| crystal | symmetry | theory | plasma frequency [eV] | rms Fermi velocity [×10⁵ m/s] | resistivity times mean free path [×10⁻¹⁶ Ω m²] | lowest plasma frequency [eV] | highest plasma frequency [eV] | resistivity times mean free path along best axis [×10⁻¹⁶ Ω m²] |
|---|---|---|---|---|---|---|---|---|
| intermetallic Co2Ni | Pnma, No. 62 | r2SCAN | 6.46 | 4.53 | 7.64 | 6.35 | 6.64 | 6.91 |
| platinum monoboride (PtB) | R-3m, No. 166 | r2SCAN | 3.80 | 5.74 | 23.4 | 2.38 | 4.35 | 19.4 |
| intermetallic MgAg12In3 | P4/mmm, No. 123 | r2SCAN | 7.42 | 11.6 | 10.9 | 7.05 | 7.59 | 10.4 |
| intermetallic HfAgAu | I4mm, No. 107 | r2SCAN | 3.31 | 5.17 | 24.4 | 2.83 | 3.53 | 21.9 |
| strontium lanthanum telluride (SrLa4Te5) | I4/mmm, No. 139 | r2SCAN+rVV10 | 4.11 | 6.17 | 18.8 | 3.24 | 4.48 | 15.9 |
| copper molybdenum selenide (Cu2Mo3Se4) | P-1, No. 2 | r2SCAN | 0.99 | 1.32 | 81.2 | 0.65 | 1.37 | 52.9 |
| Sc3Zr4Al | Immm | r2SCAN | 2.86 | 3.01 | 19.5 | 2.06 | 3.91 | 11.2 |
| AsLaNNi | P4/nmm, No. 129 | r2SCAN | 3.28 | 4.43 | 21.0 | 2.13 | 3.73 | 16.9 |
| intermetallic LiSr2Pt2Al | Ibam, No. 72 | r2SCAN | 2.68 | 4.51 | 33.7 | 1.81 | 3.27 | 24.1 |
| Fe4Ru8GaSi3 | R-3m | r2SCAN | 3.64 | 3.12 | 13.4 | 3.44 | 3.73 | 12.5 |
| intermetallic Ca3Au2Al9 | Immm, No. 71 | r2SCAN | 4.26 | 6.59 | 18.8 | 3.52 | 4.75 | 15.4 |
| intermetallic ZrZn11Al | C2/m, No. 12 | r2SCAN | 4.72 | 7.18 | 18.6 | 4.44 | 5.12 | 15.6 |